With DFT (PBEsol), we obtain for Hf3TaC4 (P-43m) a density of states within about 0.4 eV of the Fermi level of 0.308 states/eV per atom, a shear modulus (Hill average) of 53.04 GPa, a Young's modulus (Hill average) of 145.2 GPa, a highest zone-centre vibration of the computed cell of 761.6 cm⁻¹ and an energy of mixing from HfC and TaC in the F-43m structure of -30.37 meV/atom.

Calculations on the point defect Li_{Au} in pyrite-type AuSb₂ (1/8 substitution) with DFT-LDA yield a density of states within about 0.4 eV of the Fermi level of 0.388 states/eV per atom.